According to Boltzmann equation in r²SCAN, tetragonal OsB4 (P42/nmc, no. 137) (temperature: 300) has a mean lattice thermal conductivity in r2SCAN at 300 K of 76.0 W/(m K), a lattice thermal conductivity in its worst direction at 300 K by the Boltzmann equation in r2SCAN of 73.65 W/(m K), a ratio of the best direction's lattice thermal conductivity to the worst's at 300 K by the Boltzmann equation in r2SCAN of 1.05, a mean width of the phonons, as a share of their frequency, at 300 K by the Boltzmann equation in r2SCAN of 0.36 % and a share of the lattice thermal conductivity that is tunnelling between modes at 300 K by the Boltzmann equation in r2SCAN of 0.21 %.
According to r²SCAN, rhombohedral Co4Mn2GeSi (R-3m, no. 166) has a net moment of 1.25 μB/atom.
According to time-dependent r²SCAN, Re7Ir (P-6m2) has a main peak of electron energy loss by TDDFT of 29.0 eV.
At the a fit to the RPA's screening (on r²SCAN's bands) level, Mg3Al3N5 (R3m) shows an inverse range of the screening of 1.33 Å⁻¹.
At the r²SCAN level, Sc2Zr5B12N (R-3m) (spin-orbit: if heavy) shows a resistivity at 300 K of a square wire 8 nm wide in r2SCAN, with any correction for spin-orbit coupling of 37.3 μΩ cm.
According to r²SCAN, orthorhombic ZrTb3S6 (Pnnm, no. 58) (remark: 4f moments left out) has a net moment of 0.00 μB/atom.
In the lab, NiNaO2 (monoclinic low-temperature form, C2/m) shows a density of 4.72 g/cm³. According to r²SCAN+U, orthorhombic NiNaO2 (Pmmn, no. 59) has a density of 4.76 g/cm³ and an energy above competing phases of 11 meV/atom.
According to Boltzmann equation in r²SCAN, ZnBe4Te4Se (R3m) (temperature: 300) has a mean lattice thermal conductivity in r2SCAN at 300 K of 28.2 W/(m K), a lattice thermal conductivity in its worst direction at 300 K by the Boltzmann equation in r2SCAN of 18.43 W/(m K), a ratio of the best direction's lattice thermal conductivity to the worst's at 300 K by the Boltzmann equation in r2SCAN of 1.79, a mean width of the phonons, as a share of their frequency, at 300 K by the Boltzmann equation in r2SCAN of 0.40 % and a share of the lattice thermal conductivity that is tunnelling between modes at 300 K by the Boltzmann equation in r2SCAN of 0.00 %.
At the r²SCAN+U level, trigonal NiBeO2 (P3m1, no. 156) (temperature: 300, grain: 20) shows a share of the heat-carrying phonons' scattering that is by four-phonon collisions at 300 K by the Boltzmann equation in r2SCAN+U of 7.5 % and a free path beyond which half of the heat is carried at 300 K by the Boltzmann equation in r2SCAN+U of 20.8 nm.
At the r²SCAN+rVV10 level, Mg3HgSe4 (P-43m) shows a density of 4.58 g/cm³, an energy above competing phases of 31 meV/atom and a cohesive energy of 3.26 eV/atom.
According to HSE06, RhSbO4 (I41md) has a computed band gap of 1.98 eV.
At the r²SCAN level, the (102) surface of Hg2MoO4 (P21/c) shows a surface energy of 0.18 J/m2.
According to r²SCAN, from the optical spectrum, CaHf2N3 (C2/m) has a plasma energy of the free electrons of 5.12 eV.
According to r²SCAN with the gap of HSE06, with independent particles, cubic OsTaSb (F-43m, no. 216) (gap: HSE06, wavelength: 248, period: 100, width: 30, height: 150) has a film's refractive index n at 248 nm of 3.73 and a film's extinction coefficient k at 248 nm of 2.73.
According to r²SCAN, rhombohedral Zn12Cu3Mg2Ca2 (R-3m, no. 166) has an energy of formation of -0.22 eV/atom.
At the HSE06 level, cubic W3Gd2O12 (Ia-3d, no. 230) (remark: the magnetic order is undecided) shows a largest atomic moment of 6.88 μB, a magnetisation of 0.00 T and a lead of parallel spins over the best other order of 0.0 meV per magnetic atom.
At the GGA-PBEsol level, tetragonal YB2C2 (P4/mbm, no. 127) shows a phonon-limited resistivity at 300 K of 14.7 μΩ cm.
At the HSE06 level, MgZn4O5 (P3m1) shows a lattice thermal conductivity in its best direction at 300 K by the Boltzmann equation in HSE06 of 40.85 W/(m K).
At the r²SCAN+rVV10 level, tetragonal HfOS (P4/nmm, no. 129) shows a bulk modulus of 192 GPa.
At the r²SCAN level, the (001) surface of Cs2Te2S (Pnma) shows a surface energy of 0.16 J/m2.
At the HSE06 level, NaGaSb4 (F222) shows a computed least direct gap of 1.13 eV.
According to r²SCANh, tetragonal ZnCdLi4S4 (P-42m, no. 111) has a net moment of 0.00 μB/atom.
At the HSE06 level, tetragonal CuCo4Nb3Ti2Si5 (I-4m2, no. 119) shows a computed band gap of 1.01 eV.
At the r²SCAN level, the (01-12) surface of rhombohedral Hf4Rb4Ge3O16 (R3m, no. 160) (remark: perhaps lowered by a distortion) shows a surface energy of 0.78 J/m2.